Simulation summary

Compound & Space group & Theory & Result \\
\hline
Ca$_2$Pt$_3$O$_8$ & R$\bar{3}$m, no. 166 & r²SCAN & density 7.67 g/cm3; formation energy with respect to competing phases -19 meV atom⁻¹; cohesive energy of the solid 4.92 eV/atom \\
Cs$_2$CoCl$_6$ & Fm$\bar{3}$m, no. 225 & r²SCAN+U+rVV10 & density 3.54 g/cm3 \\
Rb$_2$VO$_2$(AsO$_4$) & P2$_1$, no. 4 & r²SCAN & density 3.30 g/cm3; formation energy with respect to competing phases 8 meV atom⁻¹; cohesive energy of the solid 4.70 eV/atom \\
Ba$_2$YInTe$_5$ & Cmc2$_1$, no. 36 & GGA-PBE & density 5.52 g/cm3; formation energy with respect to competing phases 0 meV atom⁻¹; cohesive energy of the solid 3.81 eV/atom \\
TlYZrS6 & Pmmm & r²SCAN+rVV10 & density 4.63 g/cm3; formation energy with respect to competing phases 35 meV atom⁻¹; cohesive energy of the solid 4.84 eV/atom \\
PbSiF$_6$ & Fm$\bar{3}$m, no. 225 & r²SCAN & density 4.06 g/cm3; cohesive energy of the solid 4.70 eV/atom \\
Li2DyPb & Fm-3m & r²SCAN & density 7.93 g/cm3; formation energy with respect to competing phases 147 meV atom⁻¹; total density of states (TDOS) at E$_F$ 0.37 per eV per atom \\
ScZr$_2$Br$_2$Cl$_5$ & C2, no. 5 & r²SCAN+rVV10 & density 3.68 g/cm3; formation energy with respect to competing phases 13 meV atom⁻¹; cohesive energy of the solid 4.64 eV/atom \\